Simulation summary

Formula	Symmetry	System	Theory	Theoretical energy band gap [eV]	experiment
CuInSe₂	No. 65	ordered P2/m structure with 67% unlike-atom pairs	GAM	0.00	CuInSe2 (phase not stated): band gap 1.04 eV (direct, p-type)
CaRuPb₂O₆	No. 146	ordered R3 structure with 71% unlike-atom pairs	PBEsol+DMFT	0.00	-
ordered Sn₀.₅Si₀.₅As	No. 122	-	HSE06 hybrid DFT	0.00	-
HgGa4As4Se	R3m	+3.6% uniaxial strain along [1-100]	DFT-LDA	0.00	-
RbMoBr₆	No. 166	-	HSEsol	0.96	-
ferroelectric LiNbO₃	No. 161	+6.75% shear, axes [0001] and [112̄0]	DD-r²SCANH	5.61	unstrained LiNbO3 (trigonal, R3c): band gap 4.2 eV (single crystal)
Pd₁₅AgSn₄	No. 123	-	PBEsol+DMFT	0.00	-
delta-VPO₅	-	-1% strain applied along the [001] axis	evGW0@r²SCAN	4.49	-
ordered Mg₀.₇₅Zn₀.₂₅Se₀.₂₅S₀.₅Te₀.₂₅	No. 5	-	HSE06 hybrid DFT	2.35	-
Al₂B₅N₄Sb₃	No. 160	-	SOGGA	0.00	-
ordered Cs₂MgSn₀.₅Si₀.₅	No. 38	-	mBEEF	0.63	-
NbCoNiAl	No. 216	-	MS-B86bl	0.00	-
Sc₄HfTaCo₆	No. 139	-	HSE06 hybrid DFT	0.00	-
Cs₃NbO₄	No. 44	-	DD-r²SCANH	6.47	-
Cd₂Nb₂O₇	No. 12	-	RS-DDH	5.54	-
BaSrSbI	No. 160	-	DSH	2.15	-
Nb4Pb3	I4/mmm	-	r2SCAN meta-GGA	0.00	-
AgCu₂Sn₄	No. 12	-	HISS	0.00	-
Zn₂CrS₄	No. 40	-	r²SCAN+rVV10	0.00	-
Pb₃Nb₂TiO₉	No. 164	in the unit cell of Ba₃Nb₂TiO₉	HSE06 hybrid DFT	0.00	-
BaPb₂	No. 191	-	DFT (PBEsol)	0.00	-
CoNiCu₆	No. 65	-	HSE06 hybrid DFT	0.00	-
CaAu₅Si₂	No. 71	+1% strain applied along the [010] axis	HSE06 hybrid DFT	0.00	-
Nb2MoCrN4	P-6m2	-	DFT-LDA	0.00	-
NbV₅	No. 65	(001)-plane biaxial strain: -0.5%	HSE06 hybrid DFT	0.00	-
UHg₂	No. 191	(0001)-plane biaxial strain: +1.2%	r2SCAN meta-GGA	0.00	-
SrAuBi	No. 194	in the unit cell of CaAuBi	WC	0.00	-
CrC	Fm-3m	-3% biaxial strain in the (001) plane	DFT (PBEsol)	0.00	-
V3Pd2Pt	P4/mmm	-	rSCAN	0.00	-
La₆C₂SnSb	No. 225	-	HSE06 hybrid DFT	0.00	-
antiperovskite Sc₃InN	No. 221	+0.5% strain applied along the [001] axis	AM05	0.00	-
ordered Cs₂Rb₂Zn₀.₅Hg₀.₅Bi₂	No. 12	1 GPa	HSE06 hybrid DFT	0.97	-